DFT results

Crystal	Space group	System	Method	Mean of the two principal surface stresses (tension positive) [N/m]
Bi8Se3 (01-12)	R-3m	terminated by half a plane of Se, with Bi beneath	r2SCAN+rVV10	0.1
YB2C (201)	Pbam	B-terminated, with B and Y beneath	r2SCAN	0.4
antiperovskite Ba3SnO (110)	Pm-3m	terminated by half a plane of Ba, with BaSnO beneath	r2SCAN+rVV10	0.7
rock-salt mercury selenide (100)	-	HgSe-terminated, with HgSe beneath	r2SCAN	1.5
La2Al4O9 (100)	Pbam	terminated by La (out of LaAlO2), with AlO2 (out of LaAlO2) and 2 O beneath	r2SCAN	-0.1
YMo6Se8	R-3	(10-11) surface, ending in half a plane of Y over Se	r2SCAN	-1.6
NaLa2OsO6 (001)	P2_1/c	terminated by half a plane of La, with O beneath	r2SCAN	0.5
SrAu2SiTe4 (010)	I222	AuTe2-terminated, with SrSi beneath	r2SCAN+rVV10	1.2
Pd5As (001)	C2/m	terminated by half a plane of Pd, with Pd beneath	r2SCAN	0.6
HoAu4 (110)	I4/m	Au-terminated, with Au and Ho beneath	r2SCAN	1.3
hexagonal Laves phase ZrV2 (10-10)	-	Zr2V-terminated, with 2 V beneath	r2SCAN	1.6
Cr3N2	R-3c	(01-12) surface, ending in Cr over N	r2SCAN	1.1